{"formula": "CHCHCHCH(C)O* + O* → CHCCHCH(C)O* + OH* step on the (111) surface of Mo", "xc": "r²SCAN+rVV10//rev-vdW-DF2", "remark": "the same calculation in rev-vdW-DF2 missed its lab check", "activation barrier from reactants adsorbed at infinite separation [eV]": 1.66}
{"formula": "amorphous InGaZnO4 of low density (4.75 g/cm³)", "case": "O atom (bonded to 2 In and 2 Ga at 1.89 to 2.34 Å), defect-free, quenched sample 6", "xc": "LAK on r²SCAN geometries", "remark": "such values missed their lab check; a learned potential made the glass", "¹⁷O quadrupolar coupling constant C_Q [MHz]": 1.51}
{"formula": "clean Ru(0001)", "case": "reaction HBpin → B(pin)* + H* (HBpin = pinacolborane), 1.01 nm² cell, gas at 10 Pa", "xc": "transition-state theory on optB88-vdW//r²SCAN+rVV10", "remark": "r2SCAN+rVV10 missed its lab check on sticking probabilities; a higher saddle may lie on the way", "common logarithm of the rate coefficient for the reverse process (per second) at 250 °C": 11.9, "decadic logarithm of the reaction probability per incident molecule at 250 °C": 0.0}
{"formula": "wurtzite GaN with Ca on 16.7% of the cation sites and Nb on 8.33% of the cation sites", "case": "stress-free, one quasi-random Ga36Ca8Nb4N48 cell", "xc": "PBEsol", "remark": "the same calculation in r2SCAN+rVV10 missed its lab check", "high-frequency dielectric constant perpendicular to the c axis": 6.48, "ε∞,∥": 6.61}
{"formula": "hydroxylated α-cristobalite SiO2(101) with 4.9 single silanols per nm²", "case": "reaction Hf-O-H* + Zr(NMe2)4 → Hf-O-Zr(NMe2)3* + HNMe2 (next cycle's ligand exchange; following O-H* + HfCl4 → O-HfCl3* + HCl and then O-HfCl3* + H2O → O-HfCl2(OH)* + HCl and then O-HfCl2(OH)* + H2O → O-HfCl(OH)2* + HCl and then O-HfCl(OH)2* + H2O → O-Hf(OH)3* + HCl; the grafted Hf is bonded to one O and one OH of the surface), 1.63 nm² cell", "xc": "r²SCAN+rVV10", "new Zr-O bond length in the product [Å]": 2.43}
{"formula": "clean W(110)", "case": "reaction Ru(tmm)(CO)3 → C7H5O3Ru* + H* (by C-H scission; Ru(tmm)(CO)3 = tricarbonyl(trimethylenemethane)ruthenium) at a full inhibitor layer of ethanol (bound by EtOH → C2H5O* + ½ H2; 6.7 per nm²), 1.48 nm² cell, gas at 10 Pa", "xc": "transition-state theory on r²SCAN+rVV10", "remark": "not checked against measurements; from a constrained structure, not a true saddle; the inhibitors move aside, over an unknown barrier; the top may be a constrained point on the way into the layer; with estimated vibrations", "log10(r_net / s⁻¹) per site at 150 °C, competing reactions neglected": -41.6, "log10(r_net / s⁻¹) per site at 250 °C, competing reactions neglected": -34.4, "log10(r_net / s⁻¹) per site at 350 °C, competing reactions neglected": -29.5}
{"formula": "amorphous In-Ga-Zn-O (In:Ga:Zn = 1:1:4)", "case": "Zn atom (bonded to 5 O; 3.67 Å from the defect) at an O vacancy holding one H (charge +1; as H on metal; the missing O was bonded to 2 Ga and 1 Zn; nearest metals Zn at 1.9 Å, Ga at 1.9 Å, Ga at 1.9 Å, Ga at 3.2 Å and Ga at 3.4 Å)", "xc": "r2SCAN", "remark": "such values missed their lab check; a learned potential made the glass", "zinc-67 quadrupolar coupling C_Q [MHz]": -3.5, "electric field gradient asymmetry parameter": 0.21}
{"formula": "CF3 adsorption complex on clean Co(0001)", "case": "coverage 1.19 per nm², intact", "xc": "vdW-DF2", "shortest bond from adsorbate C to surface Co [Å]": 2.00}